compound & space group & case & theory & remark & density of states within about 0.4 eV of the Fermi level [states/eV per atom] \\
\hline
Zr₃S & #1 & neutral S self-interstitial, 32 atoms per supercell & DFT (PBEsol) & - & 0.774 \\
V₅S₄ & #87 & Pd substituting for vanadium (7-fold site), 1-in-15 replacement & HSE06 hybrid DFT & doubtful: the average over energy may be far from the value at the Fermi level itself, and can even change the other way & 0.376 \\
La3Ir2PtSn3 & P31m & In substituting for Sn, 1 in 9 & r2SCAN meta-GGA & - & 0.496 \\
BiSnAg₄ & #216 & neutral missing Sn atom, 24 atoms per supercell & DFT (PBEsol) & - & 0.347 \\